Crystal, Space group, Case, Theory, Remark, Result
iridium interstitial in amorphous TiSi₂O₆, -, Fermi level at mid-gap, DD-PBE0 on r²SCAN geometries, not checked against measurements; a learned potential made the glass, most stable charge state 1 e
"Sc interstitial in hydrogenated amorphous silicon nitride (a-SiN:H, 20 at.% H)", -, Fermi level at mid-gap, HSE06 on r²SCAN geometries, not checked against measurements; the glass is a bond-switching model; the guest binds to a flaw of the glass in some cells, most stable charge state 1 e
SiC, F-43m, "O on C's site at the C core of the 30° Shockley partial, Burgers vector 1/6⟨112⟩, line along ⟨110⟩, glide plane (111), core structure: glide set, with its core atoms paired along the line, one defect per 12.3 Å of line", HSE06 on r²SCAN geometries, not checked against measurements, "most stable charge state (at the core, Fermi level at mid-gap) 1 e; most stable charge state (in the bulk, Fermi level at mid-gap) 2 e; transition level above the bulk valence band (+1/0, at the core) 1.35 eV; transition level above the bulk valence band (+2/+1, in the bulk) 1.88 eV; transition level above the bulk valence band (+1/0, in the bulk) 2.18 eV"
ruthenium interstitial in amorphous SrTiO₃, -, Fermi level at mid-gap, HSE06 on r²SCAN geometries, not checked against measurements; a learned potential made the glass, most stable charge state 2 e
silicon (Si), Fd3̄m, "positive (interstitial-type) Frank partial with an Au interstitial, Burgers vector 1/3⟨111⟩, line along ⟨110⟩, fault plane (111), core structure: 5/7 ring, with every atom fourfold, one defect per 15.4 Å of line", HSE06 on r²SCAN geometries, not checked against measurements, "most stable charge state (at the core, Fermi level at mid-gap) 1 e; most stable charge state (in the bulk, Fermi level at mid-gap) 1 e; transition level above the bulk valence band (+1/0, at the core) 0.58 eV; transition level above the bulk valence band (+1/-1, in the bulk) 0.95 eV"
aluminum nitride (AlN), P6₃mc, "arsenic on the nitrogen sublattice at a threading screw dislocation with b = [0001], Burgers vector [0001], line along [0001], lowest core structure found, one defect per 10.0 Å of line", HSE06 on r²SCAN geometries, not checked against measurements, "most stable charge state (at the core, Fermi level at mid-gap) 0.00 e; most stable charge state (in the bulk, Fermi level at mid-gap) 0.00 e; transition level above the bulk valence band (+2/0, at the core) 2.33 eV; transition level above the bulk valence band (+2/+1, in the bulk) 0.50 eV; transition level above the bulk valence band (+1/0, in the bulk) 1.20 eV"
indium(III) phosphide (InP), F4̄3m, "Ge_P at the In core of the 30° Shockley partial dislocation, Burgers vector 1/6⟨112⟩, line along ⟨110⟩, glide plane (111), core structure: glide set, with its core atoms paired along the line, one defect per 16.7 Å of line", HSE06 on r²SCAN geometries, not checked against measurements, "most stable charge state (at the core, Fermi level 65% of the way up the gap) 1 e; most stable charge state (in the bulk, Fermi level 65% of the way up the gap) -1 e; transition level above the bulk valence band (0/-1, in the bulk) 0.22 eV"
GaP, F-43m, "Si on Ga's site at the P core of the 30° Shockley partial, Burgers vector 1/6⟨112⟩, line along ⟨110⟩, glide plane (111), core structure: glide set, with its core atoms paired along the line, one defect per 15.4 Å of line", HSE06 on r²SCAN geometries, not checked against measurements, "most stable charge state (at the core, Fermi level at mid-gap) -1 e; most stable charge state (in the bulk, Fermi level at mid-gap) 1 e"
nickel interstitial in amorphous ZrSiO₄, -, Fermi level at mid-gap, PBEsol on r²SCAN geometries, not checked against measurements; a learned potential made the glass, most stable charge state 1 e
extra Ni atom in porous OSG (SiCOH) with CH3:Si = 2:3, -, Fermi level at mid-gap, HSE06 on r²SCAN geometries, not checked against measurements; the glass is a bond-switching model; a higher charge may be more stable, most stable charge state 1 e
gold interstitial in amorphous InGaZnO₄, -, Fermi level at mid-gap, DD-PBE0 on r²SCAN geometries, not checked against measurements; a learned potential made the glass, most stable charge state 1 e
extra W atom in organosilicate glass (SiCOH) whose bridges are one-quarter CH₂, -, Fermi level at mid-gap, DFT-r2SCAN, not checked against measurements; the glass is a bond-switching model; no lower charge was tried, most stable charge state 0.00 e
interstitial Ta in fluorinated silica glass (SiOF) containing 7% F, -, Fermi level at mid-gap, r²SCAN+rVV10 on r²SCAN geometries, not checked against measurements; the glass is a bond-switching model; no lower charge was tried, most stable charge state 0.00 e
gallium(III) nitride (GaN), P6₃mc, "Li replacing Ga at an edge-type threading dislocation with an a-type Burgers vector, Burgers vector 1/3⟨11-20⟩, line along [0001], glide plane (1-100), core structure: 8 ring, one defect per 10.4 Å of line", HSE06 on r²SCAN geometries, not checked against measurements, "most stable charge state (at the core, Fermi level at mid-gap) -2 e; most stable charge state (in the bulk, Fermi level at mid-gap) -2 e; transition level above the bulk valence band (0/-1, at the core) 1.24 eV; transition level above the bulk valence band (-1/-2, at the core) 1.49 eV; transition level above the bulk valence band (+1/0, in the bulk) 0.03 eV; transition level above the bulk valence band (0/-1, in the bulk) 0.41 eV"
an extra Mo atom in amorphous As2Se3, -, Fermi level at mid-gap, HSE06 on r²SCAN geometries, the same calculation in r2SCAN missed its lab check; a learned potential made the glass; no lower charge was tried; the guest binds to a flaw of the glass in some cells, most stable charge state 1 e
interstitial Rh atom in a-SiOₓ (x = 1.75), -, Fermi level at mid-gap, DFT-r2SCAN, not checked against measurements; the glass is a bond-switching model, most stable charge state 0.00 e
gallium(III) arsenide (GaAs), F4̄3m, "Au_Ga at the As-core Lomer edge dislocation, Burgers vector 1/2⟨110⟩, line along ⟨110⟩, glide plane (001), core structure: 5/7 ring, one defect per 16.0 Å of line", HSE06 on r²SCAN geometries, not checked against measurements; the crystal between the cell's cores is strongly sheared, "most stable charge state (at the core, Fermi level 47% of the way up the gap) -2 e; most stable charge state (in the bulk, Fermi level 47% of the way up the gap) -1 e; transition level above the bulk valence band (+1/0, in the bulk) 0.02 eV; transition level above the bulk valence band (0/-1, in the bulk) 0.36 eV; transition level above the bulk valence band (-1/-2, in the bulk) 0.70 eV"
interstitial Mo atom in a-SiOₓ (x = 1.75), -, Fermi level at mid-gap, DD-PBE0 on r²SCAN geometries, not checked against measurements; the glass is a bond-switching model; no lower charge was tried, most stable charge state 1 e
"Fe interstitial in hydrogenated amorphous silicon carbonitride (a-SiCN:H, 39 at.% H)", -, Fermi level at mid-gap, DFT-r2SCAN, not checked against measurements; the glass is a bond-switching model, most stable charge state 0.00 e
hafnium interstitial in amorphous HfO₂, -, Fermi level at mid-gap, HSE06 on r²SCAN geometries, not checked against measurements; a learned potential made the glass, most stable charge state 4 e
tungsten interstitial in amorphous LaAlO₃, -, Fermi level at mid-gap, r²SCAN+rVV10 on r²SCAN geometries, not checked against measurements; a learned potential made the glass, most stable charge state 4 e
germanium (Ge), Fd3̄m, "Ag_Ge at the perfect screw dislocation, Burgers vector 1/2⟨110⟩, line along ⟨110⟩, core structure: glide set, reconstructed with a double period, one defect per 16.1 Å of line", HSE06 on r²SCAN geometries, not checked against measurements; an electronic state is unsure, "most stable charge state (at the core, Fermi level 48% of the way up the gap) -1 e; most stable charge state (in the bulk, Fermi level 48% of the way up the gap) -1 e; transition level above the bulk valence band (0/-1, at the core) 0.25 eV; transition level above the bulk valence band (+1/0, in the bulk) 0.10 eV; transition level above the bulk valence band (0/-1, in the bulk) 0.21 eV; transition level above the bulk valence band (-1/-2, in the bulk) 0.53 eV"